- AgAl2Pd8 [Immm, No. 71]: r²SCAN real part ε1 of the complex permittivity for 633 nm light -7.5, ε″(633 nm) 20
- CdIr2S4 [Fd-3m, No. 227]: r²SCAN volume per atom 19.1 A^3/atom